| Crystal | Case | Theory | Remark | Result |
|---|---|---|---|---|
| interstitial O at the coincidence interface of B20 CoSi(001) with Ta-terminated WC-type TaN(0001) | solute coverage 1 atom per 1.54 nm², 8:21 coincidence cell, 0° rotation, TaN strained -0.5% and -1.5% | RPBE | not checked against measurements; an idealized interface, with no sites tried inside the TaN; the interface was relaxed in a higher electronic state | interstitial segregation energy from bulk CoSi at the lowest-energy segregation site (negative if exothermic) -3.50 eV |
| interstitial F at the coincidence interface of B20 CoSi(001) with N-terminated TiN(111) | one solute atom per 1.15 nm², matched at 6:15 surface cells, rotated by 0°, TiN strained by 1.5% and -2.4% | r²SCAN | not checked against measurements; an idealized interface, with no sites tried inside the TiN; may not be fully relaxed; the host has moments that may be an artifact; the interface was relaxed in a higher electronic state | interstitial segregation energy from bulk CoSi at the lowest-energy segregation site (negative if exothermic) -4.25 eV |
| interstitial N at the coincidence interface of B20 CoSi(001) with bcc Ta(110) | most favorable interstitial site, one solute per 1.15 nm² of interface, 6:15 coincidence of surface cells, twist angle 1°, in-plane strains of 2.7% and -3.2% in Ta | r²SCAN | not checked against measurements; an idealized interface, with no sites tried inside the Ta; the host has moments that may be an artifact; the interface was relaxed in a higher electronic state | interstitial segregation energy with respect to bulk CoSi (negative if segregation is exothermic) -5.22 eV |
| interstitial O at the coincidence interface of B20 CoSi(001) with O-terminated α-quartz SiO2(0001) | one solute atom per 1.54 nm², matched at 8:7 surface cells, rotated by 0°, SiO2 strained by 2.9% and 1.8% | r²SCAN | not checked against measurements; an idealized interface, with no sites tried inside the SiO2; the partner has distorted; may not be fully relaxed; the host has moments that may be an artifact; the interface was relaxed in a higher electronic state | interstitial segregation energy from bulk CoSi at the lowest-energy segregation site (negative if exothermic) -4.14 eV |
| interstitial O at the coincidence interface of B20 CoSi(001) with Ti(0001) | most favorable interstitial site, one solute per 1.15 nm² of interface, 6:15 coincidence of surface cells, twist angle 0°, in-plane strains of 3.4% and -0.5% in Ti | r²SCAN | not checked against measurements; an idealized interface, with no sites tried inside the Ti; the partner has distorted; may not be fully relaxed; the host has moments that may be an artifact; the interface was relaxed in a higher electronic state | interstitial segregation energy with respect to bulk CoSi (negative if segregation is exothermic) -6.01 eV |